Computed values

PtIrMnTi in Pmmm, orthorhombic
functional: DFT-PBEsol
lowest optical phonon at the zone centre (negative if imaginary): 107.1 cm⁻¹

NiPt4Co5 in Pmmm, orthorhombic
functional: EAM (force field)
lowest optical phonon at the zone centre (negative if imaginary): 36.61 cm⁻¹

SiGe in P-6m2, hexagonal, -0.75% (10-10) biaxial strain
functional: PET-MAD-S 1.6 (machine-learned potential)
lowest optical phonon at the zone centre (negative if imaginary): 65.13 cm⁻¹

Rh2Al2Si in P-3m1
functional: DFT-HSE06
lowest optical phonon at the zone centre (negative if imaginary): 194.6 cm⁻¹

Ti2WV3C6 in C2/m, monoclinic
functional: SevenNet-0 (machine-learned potential)
lowest optical phonon at the zone centre (negative if imaginary): 36.15 cm⁻¹

Pd7Ir in Fm-3m, cubic
functional: SevenNet-l3i5 (machine-learned potential)
lowest optical phonon at the zone centre (negative if imaginary): 80.92 cm⁻¹

Ca2PbNP in P4/mmm, tetragonal
functional: SevenNet-l3i5 (machine-learned potential)
lowest optical phonon at the zone centre (negative if imaginary): -136.4 cm⁻¹

Al5IrNi2Co2 in P2/m, monoclinic
functional: SevenNet-l3i5 (machine-learned potential)
lowest optical phonon at the zone centre (negative if imaginary): 101.2 cm⁻¹

BiSb3P4O4 in P1
functional: rVV10
lowest optical phonon at the zone centre (negative if imaginary): 46.11 cm⁻¹

Pb5S2SeTe2 in I4mm, tetragonal
functional: MACE-MPA-0 (machine-learned potential)
lowest optical phonon at the zone centre (negative if imaginary): -81.02 cm⁻¹

Cu2Ga2Sr3O5Se2 in I4/mmm, tetragonal
functional: SevenNet-l3i5 (machine-learned potential)
lowest optical phonon at the zone centre (negative if imaginary): 48.51 cm⁻¹

NiMn3Fe12 in Pm-3m, cubic
functional: PET-OMat-S (machine-learned potential)
lowest optical phonon at the zone centre (negative if imaginary): 147.0 cm⁻¹

Ni8RhW2 in C2/m, monoclinic
functional: MACE-MPA-0 (machine-learned potential)
lowest optical phonon at the zone centre (negative if imaginary): 99.59 cm⁻¹

NaAgBaSe2 in Cmme, orthorhombic
functional: SevenNet-l3i5+D3(BJ) (machine-learned potential)
lowest optical phonon at the zone centre (negative if imaginary): -115.7 cm⁻¹

Zn4HgCd3Se8 in R3m, rhombohedral
functional: Stillinger-Weber (force field)
lowest optical phonon at the zone centre (negative if imaginary): 22.38 cm⁻¹

PbZn2AuBa in I4mm, tetragonal
functional: DFT-PBEsol
lowest optical phonon at the zone centre (negative if imaginary): 30.48 cm⁻¹

TiIrRhCd in F-43m
functional: PET-MAD-S 1.6 (machine-learned potential)
lowest optical phonon at the zone centre (negative if imaginary): 152.1 cm⁻¹

AlNiTlF6 in P312, trigonal
functional: CHGNet 0.3.0 (machine-learned potential)
lowest optical phonon at the zone centre (negative if imaginary): 43.04 cm⁻¹

Cu2Cd3LiMg2 in C222, orthorhombic
functional: SevenNet-l3i5 (machine-learned potential)
lowest optical phonon at the zone centre (negative if imaginary): 31.29 cm⁻¹

Os2YGe2 in I4/mmm, tetragonal
functional: MACE-MPA-0 (machine-learned potential)
lowest optical phonon at the zone centre (negative if imaginary): 67.82 cm⁻¹

half-Heusler MgCuSb in F-43m
functional: DFT-PBEsol
lowest optical phonon at the zone centre (negative if imaginary): 165.5 cm⁻¹

GaHf3C in Cmcm, orthorhombic
functional: PET-OMat-S (machine-learned potential)
lowest optical phonon at the zone centre (negative if imaginary): 83.59 cm⁻¹

nickel titanium oxide in R3, rhombohedral
functional: SevenNet-0 (machine-learned potential)
lowest optical phonon at the zone centre (negative if imaginary): 98.51 cm⁻¹

Hg2MgS3 in Cc, monoclinic
functional: SevenNet-0 (machine-learned potential)
lowest optical phonon at the zone centre (negative if imaginary): 24.52 cm⁻¹